Task: estimate the DFT (PBEsol) result for the trigonal AlIn2Sb3 (11-20) surface (P3m1, #156) (4.5 Å thick film).
Answer: valence band maximum below the vacuum level 4.9 eV

Task: estimate the DFT-LDA result for the tetragonal KLaO6Ti2 (1 0 0) surface (I-42m, #121) (8.2 Å thick film).
Answer: valence band maximum below the vacuum level 6.5 eV

Q: What does PBE+D3(BJ) give for a free-standing 2D crystal of monoclinic Bi3SbTe6 (Pm, #6) (number of layers: 2) (remark: doubtful)?
A: The valence band maximum below the vacuum level is 4.9 eV.

Task: estimate the DFT (PBEsol) result for the (010) surface of alpha-Bi2O3 (P21/c) (8.1 Å film).
Answer: valence band maximum below the vacuum level 5.1 eV